Simulation summary

[r2SCAN] AlN2Ti (I41/amd, no. 141), P in an interstitial position, P replaces N and the displaced N goes off-lattice (lowest-energy site), neighbours 3 Al/3 Ti/2 N: ħω_min of the three P normal modes (frozen host) = 56 meV, ħω_2 of P in the frozen host (ω1 ≤ ω2 ≤ ω3) = 57 meV, highest vibrational mode energy ħω of P (host atoms fixed) = 64 meV
[r²SCAN-D4 on a saddle from the learned potential OrbMol-v2] gas-phase silylation TaH3Cp2 + SiH4 → TaH2(SiH3)Cp2 + H2 (remark: not checked against measurements; DFT didn't confirm this saddle): saddle-point electronic energy on the singlet PES relative to the reactant asymptote = 125.6 kJ/mol
[r²SCAN+rVV10] Si(111) slab with H atoms on the remaining surface sites, band of the umbrella of BH3 bonded to Si (one mode per cell) at the reacting site after the step B2H6(g) → BH3* + BH3(g) (at two neighbouring top atoms (bare Si and bare Si)), 1.2 nm² surface cell (remark: the product may have lower forms): vibrational frequency in the harmonic approximation = 942 cm⁻¹, ω_harm (D in place of H) = 726 cm⁻¹
[r2SCAN] amorphous In-Zn oxide (In:Zn = 5:1), In atom (bonded to 6 O; to 5 O without the defect; 2.70 Å from the defect) at interstitial H (charge -1; as a hydroxyl; nearest metals In at 2.4 Å, In at 2.7 Å, In at 2.8 Å, In at 2.8 Å and Zn at 3.2 Å) (remark: such values missed their lab check, which had only other elements; a learned potential made the glass; it may ionize in a larger cell; metals trap two of the electrons, and in HSE06 such forms are almost never as stable as charge +1; includes a lasting rearrangement of the glass): indium-115 quadrupolar coupling C_Q = -223 MHz, electric-field-gradient (EFG) asymmetry η = 0.75